Formula & Symmetry & Case & Functional & Electron work function [eV] \\
\hline
GeSiCSn & #160 & (11-20) face, film thickness 9.4 Å & PBE & 4.49 \\
PdIn & - & thin (110)-oriented layer, roughly 14 Å in thickness, outermost In sites occupied by Al & PBEsol & 4.84 \\